First-principles data

Hf2Sn6PS15 in C2/m (middle pair) was studied in r²SCAN, where its M$_{tot}$ per cell equals 2 μ_B, its largest local spin magnetic moment μ$_{spin}$ equals 0.384 μ_B and its pair interaction energy (negative = attractive) equals -0.062 eV.
Within GGA-PBE, InAl$_5$P$_6$ in Cm is found to have a hole effective mass m$_h$* harmonically averaged over directions of 0.329 m₀.
Within GGA-PBEsol, the (110) surface plane of AlCuRhNi in Pmm2 (thickness t = 4.3 Å) is found to have an average nearest-neighbor distance of 2.498 Å, a distance between the top and bottom atomic planes of the slab of 2.421 Å and a shortest nearest-neighbor distance of 2.450 Å.
A sheet of BiSbTe3 in R3m (1 layer) was studied in HSEsol (remark: doubtful), where its E$_{vac}$ − E$_{CBM}$ equals 4.4 eV.
The (11$\bar{2}$0) surface plane of GaLiS$_2$ in R3m (thickness t = 7.2 Å) was studied in MACE-MPA-0 (machine-learned potential), where its surface formation energy equals 0.0 J m⁻².
The (0001) surface plane of Al$_2$O$_3$ in P3$_1$21 (thickness t = 11.0 Å) was studied in DFT-LDA, where its calculated smallest valence-to-conduction band gap at the same k-point equals 3.579 eV. In the lab, bulk Al2O3 (sapphire, R-3c) shows a band gap of 9.0 eV (300 K).
Within r2SCAN+SOC, the (11-20) surface of α-MoB2 in P6/mmm (10.6 Å film) is found to have a work function Φ of 5.3 eV.
The (0001) surface plane of 4H diamond (C) in P6$_3$/mmc (H-terminated 8.3 Å slab) was studied in GGA-PBEsol, where its E$_{surf}$ with the bulk solid and H$_2$ molecules as reference states equals -0.993 J m⁻².
The (010) surface plane of orthorhombic PtSi (thickness t = 9.1 Å) was studied in GGA-PBE, where its work function Φ equals 5.0 eV. Experimentally, PtSi (Pnma) has a work function of 5.4 eV (approximate mid-value of reported values).
Within PBE0@PBE, a sheet of BiSb3Se2Te4 in Cm (2 layers) is found to have a calculated electronic band gap of 1.1 eV.
A zinc atom occupying a gallium lattice site (site 3 of 4) in AlGa$_4$InSb$_6$ in P3m1 (substituted fraction x = 1/12) was studied in GGA-PBEsol, where its lattice constant a equals 4.368 Å, its c-axis lattice parameter equals 21.42 Å, its mean dopant–neighbour distance over the 4 closest atoms equals 2.616 Å and its ΔV$_{atom}$/V$_{atom}$ equals -0.867 %.
Within GGA-PBE, P substituting for C in Si5C in P3m1 (1 in 4) is found to have a lattice constant a of 3.703 Å, a c-axis lattice parameter of 8.981 Å, a mean dopant–neighbour distance over the 4 closest atoms of 2.460 Å and a ΔV$_{atom}$/V$_{atom}$ of 4.711 %.